Computed values

adsorbate-free Mo(110), surface Mo atom (bonded to 10 Mo, and to 2 F of the adsorbate; level with the adsorbate-free surface's top heavy atom; one of 2 alike) beside reacted SF4 (split into S (on Mo) and 4 × F (on Mo)), surface concentration Γ = 0.89 nm⁻² by r²SCAN ΔSCF on r²SCAN+rVV10 geometries (remark: its lab check passed, but had no case like this; other products may be lower) -> EB(Mo 3d5/2) (EF = 0, calibrated to one experimental line) 227.92 eV, Mo 3d5/2 binding energy shift relative to the substrate peak 0.03 eV, ΔBE_initial(Mo 3d5/2) vs. substrate peak 0.24 eV, final-state component of the Mo 3d5/2 CLS (referenced to the substrate line) -0.21 eV
hydroxylated (0001) surface of α-Al₂O₃ with a bridging OH density of 15.3 nm⁻², Mo atom (in a molecule with no bond to the surface; bonded to 4 N) of intact adsorbed Mo(NtBu)2(NMe2)2, surface concentration Γ = 0.73 nm⁻² by HSE06 ΔSCF on r²SCAN+rVV10 geometries (remark: its lab check passed, but had no case like this; its calibration, in a metal, may not carry over; less sure for a transition metal in a compound) -> binding energy Eb of the molybdenum 3d5/2 level with respect to the vacuum level of the surface without adsorbates (calibrated to one measured line) 235.16 eV
α-cristobalite SiO₂(101) with 4.9 Q³ silanols/nm², Mo atom (in C6H18MoN3; bonded to 3 N, and to O of the surface) of the adsorbed product of the step O-H* + Mo(NMe2)4 → O-Mo(NMe2)3* + HNMe2, surface concentration Γ = 0.61 nm⁻² by HSE06 ΔSCF on r²SCAN+rVV10 geometries (remark: its lab check passed, but had no case like this; its calibration, in a metal, may not carry over; the product may have lower forms; less sure for a transition metal in a compound) -> binding energy Eb of the molybdenum 3d5/2 level with respect to the vacuum level of the surface without adsorbates (calibrated to one measured line) 235.12 eV
fluorinated monoclinic HfO2(001), with 7.6 bridging F per nm², Mo atom (bonded to 6 C) of intact adsorbed Mo(CO)6, coverage 0.95 per nm² by r²SCAN ΔSCF on r²SCAN+rVV10 geometries (remark: its lab check passed, but had no case like this; one of several forms of this termination; the surface is metastable, as it has a lower form; its calibration, in a metal, may not carry over; less sure for a transition metal in a compound) -> binding energy Eb of the molybdenum 3d5/2 level with respect to the vacuum level of the surface without adsorbates (calibrated to one measured line) 234.97 eV
bare Cu(111), Mo atom (in Cl3Mo; bonded to 3 Cl, and to 4 Cu of the surface) of the adsorbed product of the step MoCl4* → MoCl3* + Cl* (earlier: MoCl5 dissociates at its bond to Cl), coverage 1.14 per nm² by r²SCAN ΔSCF on r²SCAN+rVV10 geometries (remark: its lab check passed, but had no case like this; its calibration, in a metal, may not carry over; the product may have lower forms; about the mean of a spin-split line; less sure for a transition metal in a compound) -> EB(Mo 3d5/2) (EF = 0, calibrated to one experimental line) 227.89 eV